| Crystal | Symmetry | Case | Theory | Remark | Result |
|---|---|---|---|---|---|
| Ir | #225 | argon hopping between interstitial positions | r²SCAN + harmonic transition-state theory | not checked against measurements; the small cell strains the interstitial, raising its energy; the small cell strains the saddle, raising its energy; most of the impurity would be trapped at vacancies, so a measured diffusivity would be lower | log10 of the diffusion coefficient in m²/s at 100 °C -21.2; log10 of the diffusion coefficient in m²/s at 400 °C -14.5; log10 of the diffusion coefficient in m²/s at 800 °C -11.3; diffusion activation energy Q (from the slope of the Arrhenius plot at 400 °C) 1.12 eV; log₁₀[D₀/(m² s⁻¹)] at 400 °C -6.0 |
| TiAl | P4/mmm | L10 structure, in uniaxial strain normal to (100), lateral lattice held | RPBE | not checked against measurements; in r2SCAN an instability sets in before the peak | theoretical strength in uniaxial strain, taken at the first true-stress peak 21.3 GPa; engineering strain at the peak of the tensile stress–strain curve 27 % |
| the reaction Ru(Me-amd)2(CO)2* → Ru(Me-amd)(CO)2* + Me-amd* on Al-terminated RuAl(100) precovered with 2.5 CH3 per nm² | - | 1.61 nm² cell, Me-amd: N,N'-dimethylacetamidinate | harmonic transition-state theory on optB88-vdW//rev-vdW-DF2 | the same calculation in rev-vdW-DF2 missed its lab check on clean surfaces' barriers; the barrier may be far too high, as the path may not begin at the reactant's lowest pose; any barrier to entering the layer is left out; DFT didn't follow the whole path; may be too fast, as any rise to the separated fragments isn't counted | log10(s_r) at 300 °C, with s_r the reactive sticking coefficient without blocking by the layer 0.0 |
| OH-terminated α-cristobalite SiO2(101) bearing 4.9 single Si–OH groups per square nanometer | - | C atom (in CHMnO2; bonded to H and 2 O) of the adsorbed product of the step O-Mn(EtCp)* + HCOOH → O-Mn(O2CH)* + EtCpH (earlier: Mn(EtCp)2 binds at O-H and loses EtCp as EtCpH), surface coverage 0.61 nm⁻² | HSE06 ΔSCF on r²SCAN+rVV10 geometries | not checked against measurements; the product may have lower forms; less sure, as electrons probably drifted into a level that the hole pulls down | C 1s core-level shift relative to C bonded to H and 2 O in gas-phase HCOOH -1.24 eV |
| polar orthorhombic HfO2 | #29 | Sr_Hf–C_O center, lowest-energy configuration for each charge state | DD-r²SCAN | not checked against measurements | (+1/0) thermodynamic transition level above the valence band edge 3.82 eV; ∂(ε(+1/0) − E_VBM)/∂P -8 meV/GPa; pressure derivative of the (+1/0) level depth below the conduction-band minimum 19 meV/GPa |
| MoC | #187 | Ga_Mo | PBEsol on r²SCAN geometries | not checked against measurements | solution energy of Ga relative to bulk Ga and bulk Mo 4.21 eV |
| sapphire (Al2O3) | - | Cu_i, net charge: +2, unpaired electrons: 1 | HSE06 | - | d(Cu–O) for the 2 closest O atoms 1.93 angstrom; longitudinal force constant Φ_L(Cu–O) for the 2 O atoms nearest to Cu 8.6 eV/Å²; distance from Cu to each of its 3rd to 4th closest O neighbors 1.95 angstrom; Cu–O stretching force constant for the 3rd to 4th nearest O atoms 8.1 eV/Å²; interatomic distance r between Cu and its 5th–6th closest O atoms 2.06 angstrom; Cu–O stretching force constant for the 5th to 6th nearest O atoms 5.4 eV/Å² |
| amorphous mixed oxide of indium, gallium and zinc in the atomic proportions 5:1:6 | - | Ga atom (bonded to 4 O; 2.47 Å from the defect) at an O vacancy holding two H (charge +2; as one H on metal and a hydroxyl; the missing O was bonded to 4 Zn; nearest metals Zn at 1.9 Å, Zn at 1.9 Å, Zn at 2.0 Å, Zn at 2.0 Å and Ga at 3.6 Å) | LAK on r²SCAN geometries | such values missed their lab check; a learned potential made the glass | ⁷¹Ga quadrupolar coupling constant C_Q -11.8 MHz |
| reaction of SiH2Cl2 with CH3CH2OH to form SiH2ClOCH2CH3 and HCl in the gas phase | - | - | ωB97X-D3(BJ) | - | internuclear separation of the reacting Si–Cl bond in the first reactant 2.04 angstrom; Si–Cl Mayer bond order in the first reactant (reacting bond) 1.18; Si partial charge in the first reactant (Hirshfeld scheme) 0.35 e; R_H–O (reacting bond in reactant 2) 0.96 angstrom; MBO of the reacting H–O bond in reactant 2 0.98 |
| amorphous In-Ga-Zn oxide (In:Ga:Zn = 4:1:1) | - | H that isn't a hydroxyl's at an O vacancy holding one H (charge 0; with one electron trapped on metals) | r2SCAN | not checked against measurements; a learned potential made the glass; such forms are almost never the stable ones; most sites may ionize in a larger cell; some sites aren't minima in HSE06; some sites ionize in HSE06; some sites have a separate and much higher structure than the next lower charge's | average isotropic ¹H HFCC for 10 sites 40 MHz; isotropic part of the hydrogen-1 hyperfine tensor (lowest of 10 sites) 9.0 MHz; maximum isotropic hfc constant for ¹H (10 sites) 102 MHz; variability (1 SD) of the Fermi contact term of the ¹H hyperfine interaction across 10 sites 34 MHz |
| monoclinic ZrO2 | #14 | Mg_Zr–F_O center, charge -1, on the O site with 3 Zr at 2.05 to 2.16 Å, atom: O with 2 Zr at 1.98 to 2.10 Å and 1 Mg at 2.02 Å, 2.0 Å from the defect | r²SCAN ΔSCF | such values missed their lab check | O 1s binding energy shift with respect to the corresponding site in the pristine bulk -0.59 eV; O 1s core-level shift with respect to the site-averaged pristine bulk value -0.81 eV; initial-state O 1s binding-energy shift with respect to the corresponding site in the pristine crystal -0.68 eV; final-state contribution to the O 1s core-level shift relative to the same site in the perfect crystal 0.09 eV |
| wurtzite AlN | #186 | B_Al–B_Al center, charge -1, spin 1/2, about C1 symmetry, nucleus: Al with 4 N at 1.90 to 1.96 Å, 3.06 Å from the atom with the most spin | r²SCAN on HSE06 geometries | this charge is never the stable one; the isotropic part lacks core polarization | a_iso(²⁷Al) 32.1 MHz; ²⁷Al dipolar hyperfine coupling b (A_∥ = a_iso + 2b) 1.83 MHz |